Calculated properties

compound; case; functional; remark; result
Sn_Si substitutional impurity at the NiSi₂(111)∥Si(111) interface, type-A orientation; 1.95×10¹⁴ per cm²; r²SCAN; "an idealized interface; this method failed its lab check"; site energy when replacing silicon in the interior of NiSi₂, with the main interface site taken as zero 0.74 eV
TiN(100)/orthorhombic SrZrO₃(010) junction; -; r2SCAN+rVV10; this method failed a lab check: work of separation; work per unit area to separate the interface into two free surfaces 2.31 J/m^2
ML ZrS₂ on a Td-WTe₂ electrode; -; r2SCAN+rVV10 with HSE06 band edges; this method failed a lab check: a barrier's change between two contacts, against spectra; "n-type Schottky barrier height 0.263 eV; p-type Schottky barrier height 1.724 eV"
a-Mg₂Sc₂O₅/ML WS₂ stack; -; dielectric-dependent PBE0; "a learned potential made the glass; this method failed its lab check"; calculated Eg (insulator) 5.772 eV
Ag₄SiO₄(110)/InGaZnO₄(112̄0) junction; -; r2SCAN+rVV10; -; "work per unit area to separate the interface into two free surfaces 1.38 J/m^2; shortest film–substrate distance 1.92 Å; potential step due to the interface dipole -0.84 eV"
Ca₃Ti₂O₇(100)/BeTe(100) heterojunction; -; r2SCAN+rVV10 with HSE06 band edges; -; "ΔEv (Ca₃Ti₂O₇ relative to BeTe) -3.22 eV; ΔEc (Ca₃Ti₂O₇ relative to BeTe) -1.58 eV"
CuInSe₂(110)/AlInP₂(112) [zincblende (110)] heterojunction, coincidence cell 2; -; r2SCAN+rVV10 with HSE06 band edges; not checked against measurements; "ΔEv (CuInSe₂ relative to AlInP₂) 0.37 eV; ΔEc (CuInSe₂ relative to AlInP₂) -1.08 eV"
Pt₂Si(101)/InSe(0001) [P6₃/mmc] junction; -; r2SCAN+rVV10; this method failed a lab check: work of separation; work per unit area to separate the interface into two free surfaces 0.85 J/m^2
AlB2-type YSi₂(101̄1)/ZnO(112̄0) junction; -; r2SCAN+rVV10; this method failed a lab check: work of separation; work per unit area to separate the interface into two free surfaces 1.58 J/m^2
YRh₂(111)/TeO₂(100) junction; -; r2SCAN+rVV10; this method failed a lab check: work of separation; work per unit area to separate the interface into two free surfaces 3.95 J/m^2
Pmmn Ag3Sn(100) on Fm-3m Mg2Ge(111); -; r2SCAN+rVV10; this method failed a lab check: work of separation; work per unit area to separate the interface into two free surfaces 0.99 J/m^2
junction between In₀.₅₆₂₅Ga₀.₄₃₇₅Sb and In₀.₃₇₅Al₀.₆₂₅Sb grown on InAs₀.₂₅Sb₀.₇₅(001); -; HSE06 + spin-orbit coupling; a layer has next to no gap; "ΔEc (In₀.₃₇₅Al₀.₆₂₅Sb relative to In₀.₅₆₂₅Ga₀.₄₃₇₅Sb) 0.713 eV; ΔEv (In₀.₅₆₂₅Ga₀.₄₃₇₅Sb relative to In₀.₃₇₅Al₀.₆₂₅Sb) 0.259 eV; calculated bandgap of In₀.₅₆₂₅Ga₀.₄₃₇₅Sb 0.046 eV; calculated bandgap of In₀.₃₇₅Al₀.₆₂₅Sb 1.019 eV"